Computed values

At the DFT-r2SCAN level, RuRh₅ (space group P4/mmm, #123) shows a plasma frequency of 8.18 eV, a rms Fermi velocity of 5.51 ×10⁵ m/s, a resistivity times mean free path of 4.29 ×10⁻¹⁶ Ω m², a lowest plasma frequency of 6.91 eV, a highest plasma frequency of 8.75 eV and a resistivity times mean free path along best axis of 3.77 ×10⁻¹⁶ Ω m².
According to r2SCAN+rVV10, BiSc4Te3 (space group I4/mmm) has a plasma frequency of 4.12 eV, a rms Fermi velocity of 5.17 ×10⁵ m/s, a resistivity times mean free path of 15.7 ×10⁻¹⁶ Ω m², a lowest plasma frequency of 3.30 eV, a highest plasma frequency of 4.48 eV and a resistivity times mean free path along best axis of 13.7 ×10⁻¹⁶ Ω m².
At the DFT-r2SCAN level, YIrZn (space group Cmcm) shows a plasma frequency of 3.82 eV, a rms Fermi velocity of 4.67 ×10⁵ m/s, a resistivity times mean free path of 17.4 ×10⁻¹⁶ Ω m², a lowest plasma frequency of 2.93 eV, a highest plasma frequency of 4.46 eV and a resistivity times mean free path along best axis of 14.5 ×10⁻¹⁶ Ω m².
At the DFT-r2SCAN level, Ti₂Rh₃Zn (space group P-3m1, #164) shows a plasma frequency of 2.59 eV, a rms Fermi velocity of 2.02 ×10⁵ m/s, a resistivity times mean free path of 16.4 ×10⁻¹⁶ Ω m², a lowest plasma frequency of 2.55 eV, a highest plasma frequency of 2.60 eV and a resistivity times mean free path along best axis of 15.7 ×10⁻¹⁶ Ω m².
At the r2SCAN+rVV10 level, Y₄As₂TeSe (space group P2/m, #10) shows a plasma frequency of 4.12 eV, a rms Fermi velocity of 6.72 ×10⁵ m/s, a resistivity times mean free path of 20.4 ×10⁻¹⁶ Ω m², a lowest plasma frequency of 3.54 eV, a highest plasma frequency of 4.38 eV and a resistivity times mean free path along best axis of 18.1 ×10⁻¹⁶ Ω m².
At the DFT-r2SCAN level, CaPtGe (space group P2₁/c, #14) shows a plasma frequency of 2.69 eV, a rms Fermi velocity of 5.30 ×10⁵ m/s, a resistivity times mean free path of 37.7 ×10⁻¹⁶ Ω m², a lowest plasma frequency of 2.09 eV, a highest plasma frequency of 3.12 eV and a resistivity times mean free path along best axis of 30.6 ×10⁻¹⁶ Ω m².
At the DFT-r2SCAN level, UPtGa₅ (space group P4/mmm, #123) shows a plasma frequency of 3.30 eV, a rms Fermi velocity of 4.28 ×10⁵ m/s, a resistivity times mean free path of 23.8 ×10⁻¹⁶ Ω m², a lowest plasma frequency of 1.82 eV, a highest plasma frequency of 3.83 eV and a resistivity times mean free path along best axis of 19.4 ×10⁻¹⁶ Ω m².
According to DFT-r2SCAN, Ti₃Ni₄Si₄ (space group Immm, #71) has a plasma frequency of 1.29 eV, a rms Fermi velocity of 2.69 ×10⁵ m/s, a resistivity times mean free path of 90.4 ×10⁻¹⁶ Ω m², a lowest plasma frequency of 0.93 eV, a highest plasma frequency of 1.55 eV and a resistivity times mean free path along best axis of 65.3 ×10⁻¹⁶ Ω m².
At the DFT-r2SCAN level, CaZn₃ (space group Pnma, #62) shows a plasma frequency of 4.54 eV, a rms Fermi velocity of 6.01 ×10⁵ m/s, a resistivity times mean free path of 15.5 ×10⁻¹⁶ Ω m², a lowest plasma frequency of 4.23 eV, a highest plasma frequency of 4.74 eV and a resistivity times mean free path along best axis of 14.3 ×10⁻¹⁶ Ω m².
According to DFT-r2SCAN, Ti₂NiRh₂CuAl₂ (space group P-4m2, #115) has a plasma frequency of 2.48 eV, a rms Fermi velocity of 2.86 ×10⁵ m/s, a resistivity times mean free path of 23.9 ×10⁻¹⁶ Ω m², a lowest plasma frequency of 2.36 eV, a highest plasma frequency of 2.54 eV and a resistivity times mean free path along best axis of 23.5 ×10⁻¹⁶ Ω m².
According to DFT-r2SCAN, ZrNb5C4 (space group C2/m) has a plasma frequency of 2.97 eV, a rms Fermi velocity of 3.39 ×10⁵ m/s, a resistivity times mean free path of 21.2 ×10⁻¹⁶ Ω m², a lowest plasma frequency of 2.31 eV, a highest plasma frequency of 3.36 eV and a resistivity times mean free path along best axis of 17.1 ×10⁻¹⁶ Ω m².
At the DFT-r2SCAN level, LaY₄Rh₅ (space group P4/mmm, #123) shows a plasma frequency of 4.02 eV, a rms Fermi velocity of 5.10 ×10⁵ m/s, a resistivity times mean free path of 17.3 ×10⁻¹⁶ Ω m², a lowest plasma frequency of 3.96 eV, a highest plasma frequency of 4.16 eV and a resistivity times mean free path along best axis of 16.6 ×10⁻¹⁶ Ω m².
According to DFT-r2SCAN, Ca₃Au₂Ga₄ (space group C2/m, #12) has a plasma frequency of 3.69 eV, a rms Fermi velocity of 5.24 ×10⁵ m/s, a resistivity times mean free path of 20.9 ×10⁻¹⁶ Ω m², a lowest plasma frequency of 2.64 eV, a highest plasma frequency of 4.40 eV and a resistivity times mean free path along best axis of 14.9 ×10⁻¹⁶ Ω m².
According to DFT-r2SCAN, Sr₄RhPd (space group C2/c, #15) has a plasma frequency of 2.32 eV, a rms Fermi velocity of 4.03 ×10⁵ m/s, a resistivity times mean free path of 38.7 ×10⁻¹⁶ Ω m², a lowest plasma frequency of 1.78 eV, a highest plasma frequency of 3.06 eV and a resistivity times mean free path along best axis of 23.6 ×10⁻¹⁶ Ω m².
According to DFT-r2SCAN, HfNbRh₆ (space group P4/mmm, #123) has a plasma frequency of 5.51 eV, a rms Fermi velocity of 5.54 ×10⁵ m/s, a resistivity times mean free path of 9.65 ×10⁻¹⁶ Ω m², a lowest plasma frequency of 5.03 eV, a highest plasma frequency of 5.74 eV and a resistivity times mean free path along best axis of 9.09 ×10⁻¹⁶ Ω m².
According to DFT-r2SCAN, Na₃Ba₇Pt₂ (space group Cmmm, #65) has a plasma frequency of 2.32 eV, a rms Fermi velocity of 3.86 ×10⁵ m/s, a resistivity times mean free path of 37.6 ×10⁻¹⁶ Ω m², a lowest plasma frequency of 1.97 eV, a highest plasma frequency of 2.56 eV and a resistivity times mean free path along best axis of 30.3 ×10⁻¹⁶ Ω m².
At the DFT-r2SCAN level, Ca₃Pd₂Ge₇ (space group Cmmm, #65) shows a plasma frequency of 4.92 eV, a rms Fermi velocity of 6.74 ×10⁵ m/s, a resistivity times mean free path of 14.5 ×10⁻¹⁶ Ω m², a lowest plasma frequency of 2.97 eV, a highest plasma frequency of 5.85 eV and a resistivity times mean free path along best axis of 10.4 ×10⁻¹⁶ Ω m².
At the DFT-r2SCAN level, Ca₂LaSc (space group P4mm, #99) shows a plasma frequency of 1.83 eV, a rms Fermi velocity of 2.42 ×10⁵ m/s, a resistivity times mean free path of 38.2 ×10⁻¹⁶ Ω m² and a spin polarisation of current of 4 %.
At the DFT-r2SCAN level, Pd₂Cu₂Au₇ (space group Immm, #71) shows a plasma frequency of 6.10 eV, a rms Fermi velocity of 9.08 ×10⁵ m/s, a resistivity times mean free path of 12.4 ×10⁻¹⁶ Ω m², a lowest plasma frequency of 5.36 eV, a highest plasma frequency of 6.59 eV and a resistivity times mean free path along best axis of 10.9 ×10⁻¹⁶ Ω m².
According to DFT-r2SCAN, Hf₂ZnAl₂ (space group C2/m, #12) has a plasma frequency of 3.06 eV, a rms Fermi velocity of 3.53 ×10⁵ m/s, a resistivity times mean free path of 19.9 ×10⁻¹⁶ Ω m², a lowest plasma frequency of 2.46 eV, a highest plasma frequency of 3.71 eV and a resistivity times mean free path along best axis of 13.7 ×10⁻¹⁶ Ω m².
At the r2SCAN+U level, Sr₄MnFe₃O₁₂ (space group Im-3m, #229) shows a plasma frequency of 2.80 eV, a rms Fermi velocity of 4.73 ×10⁵ m/s, a resistivity times mean free path of 34.5 ×10⁻¹⁶ Ω m² and a spin polarisation of current of 97 %.
At the DFT-r2SCAN level, MgAl (space group Cmcm, #63) shows a plasma frequency of 8.35 eV, a rms Fermi velocity of 11.9 ×10⁵ m/s, a resistivity times mean free path of 8.93 ×10⁻¹⁶ Ω m², a lowest plasma frequency of 7.98 eV, a highest plasma frequency of 8.75 eV and a resistivity times mean free path along best axis of 7.85 ×10⁻¹⁶ Ω m².
At the DFT-r2SCAN level, Sr₂Rh₃As₂ (space group C2/m, #12) shows a plasma frequency of 3.11 eV, a rms Fermi velocity of 4.03 ×10⁵ m/s, a resistivity times mean free path of 23.0 ×10⁻¹⁶ Ω m², a lowest plasma frequency of 0.86 eV, a highest plasma frequency of 4.06 eV and a resistivity times mean free path along best axis of 12.7 ×10⁻¹⁶ Ω m².
According to DFT-r2SCAN, B32 LiIn has a plasma frequency of 2.83 eV, a rms Fermi velocity of 6.04 ×10⁵ m/s and a resistivity times mean free path of 47.8 ×10⁻¹⁶ Ω m².